{"formula": "Ti7Mn2", "sg": "C2/m", "xc": "SevenNet-l3i5 (machine-learned potential)", "ΔEf [eV atom⁻¹]": -0.2}
{"formula": "RbNaRuF6", "sg": "P312", "xc": "WC", "remark": "doubtful: it includes the strain energy of another functional's geometry", "ΔEf [eV atom⁻¹]": -2.3}
{"formula": "AgErS2", "sg": "I41md", "xc": "PET-OMat-S (machine-learned potential)", "ΔEf [eV atom⁻¹]": -1.3}
{"formula": "PdNi3Ge2", "sg": "P3m1", "xc": "optPBE-vdW", "remark": "doubtful: it includes the strain energy of another functional's geometry", "ΔEf [eV atom⁻¹]": -0.2}
{"formula": "NbWS4", "sg": "Cm", "xc": "LAK", "remark": "doubtful: it includes the strain energy of another functional's geometry", "ΔEf [eV atom⁻¹]": -1.0}
{"formula": "BCFeZr", "sg": "P4/nmm", "xc": "MACE-MPA-0 (machine-learned potential)", "remark": "not the ground state", "ΔEf [eV atom⁻¹]": -0.5}
{"formula": "SrPb3", "sg": "R-3m", "xc": "PET-OMAD-S (machine-learned potential)", "ΔEf [eV atom⁻¹]": -0.4}
{"formula": "CaHfN2", "sg": "Imma", "case": "C2/m order", "xc": "DFT-HSE06", "remark": "doubtful: it includes the strain energy of another functional's geometry", "ΔEf [eV atom⁻¹]": -1.5}
{"formula": "Bi2Rb2Sc2Te", "sg": "I4/mmm", "xc": "optPBE-vdW", "ΔEf [eV atom⁻¹]": -0.7}
{"formula": "Cu4SSn2Te5", "sg": "Cm", "xc": "MACE-MPA-0 (machine-learned potential)", "ΔEf [eV atom⁻¹]": -0.1}
{"formula": "PdRh5", "sg": "P-3m1", "xc": "N12", "ΔEf [eV atom⁻¹]": 0.0}
{"formula": "C2N2S3", "sg": "Pnma", "xc": "DFT (LDA)", "remark": "doubtful: it includes the strain energy of another functional's geometry", "ΔEf [eV atom⁻¹]": 0.4}
{"formula": "Cl2H4K3Rb3", "sg": "C2", "xc": "BLYP+D3", "ΔEf [eV atom⁻¹]": -1.1}
{"formula": "AsCu3S4", "sg": "I-42m", "xc": "PET-OMAD-S (machine-learned potential)", "ΔEf [eV atom⁻¹]": -0.2, "experiment": "AsCu3S4 (enargite, Pmn21): formation enthalpy = -179 kJ/mol (298.15 K)"}
{"formula": "LaPd4Zn", "sg": "Cmmm", "xc": "GAM", "ΔEf [eV atom⁻¹]": -0.6}
{"formula": "CdMg3O6W", "sg": "R3m", "xc": "DFT-r2SCAN", "ΔEf [eV atom⁻¹]": -2.0}